According to LDA, CoAuSn6 [R-3] has a density of states within about 0.4 eV of the Fermi energy of 0.551 states/eV per atom.
According to r²SCAN, the point defect Ge_Cu (q = 0) (8-fold site) in Ca2Cu3AlGe4 [P-4m2, tetragonal] (30-atom cell) has a density of states within about 0.4 eV of the Fermi energy of 0.222 states/eV per atom.
According to SOGGA11, the point defect In_Zn (q = 0) in SrRhZnIn [R3m, rhombohedral] (32-atom cell) (remark: doubtful: the average over energy may be far from the value at the Fermi level itself, and can even change the other way) has a density of states within about 0.4 eV of the Fermi energy of 0.561 states/eV per atom.
At the SCAN+rVV10 level, La2BiO2 [I4/mmm, tetragonal] shows a density of states within about 0.4 eV of the Fermi energy of 0.150 states/eV per atom.
At the r2SCAN+rVV10 level, WPt9In2 [P4/mmm, tetragonal] shows a density of states within about 0.4 eV of the Fermi energy of 0.483 states/eV per atom.
At the PBEsol level, the point defect Ni_Pd (12-fold site) in YPd5Al [P4/mmm, tetragonal] (1 in 20) shows a density of states within about 0.4 eV of the Fermi energy of 0.570 states/eV per atom.
At the vdW-DF-cx level, the point defect Nb_Te (q = 0) (site 2 of 3) in HfNbSeTe3 [Pm, monoclinic] (24-atom cell) shows a density of states within about 0.4 eV of the Fermi energy of 0.507 states/eV per atom.
According to r2SCAN+rVV10, the point defect Cd_Au in La2Ni4AuSb3 [P-4m2, tetragonal] (1 in 4) has a density of states within about 0.4 eV of the Fermi energy of 0.537 states/eV per atom.
According to HSE06, the point defect V_Ge (q = 0) (site 4 of 10) in Ge10Si5C [P1, triclinic] (32-atom cell) has a density of states within about 0.4 eV of the Fermi energy of 0.084 states/eV per atom.
According to rMS-RPBEl, Zr4PdAu [P4/mmm, tetragonal] has a density of states within about 0.4 eV of the Fermi energy of 0.644 states/eV per atom.
At the r2SCAN+D3(BJ) level, TaNb2N3 [Imm2, orthorhombic] shows a density of states within about 0.4 eV of the Fermi energy of 0.097 states/eV per atom.
At the HSE06 level, a neutral Ca-on-Pd antisite (5-fold site) in Ca2Pd3AgSb4 [P-4m2] (30-atom cell) shows a density of states within about 0.4 eV of the Fermi energy of 0.335 states/eV per atom.
At the PBEsol level, HfZr2Pd [P4/mmm, tetragonal] shows a density of states within about 0.4 eV of the Fermi energy of 0.888 states/eV per atom.
At the LDA level, YZrSb [I4/mmm, tetragonal] shows a density of states within about 0.4 eV of the Fermi energy of 0.940 states/eV per atom.
At the PBEsol level, the point defect V_Si (q = 0) in triiron silicide [P4/mmm, tetragonal] (32-atom cell) shows a density of states within about 0.4 eV of the Fermi energy of 0.999 states/eV per atom, a spin polarization P close to the Fermi level of 4.55 % and a highest spin magnetic moment among all atomic sites of 2.281 Bohr magnetons.
At the SOGGA level, the point defect Pb_Mg in Mg2Rh2Al [P4/mbm, tetragonal] (1 in 12) shows a density of states within about 0.4 eV of the Fermi energy of 0.317 states/eV per atom.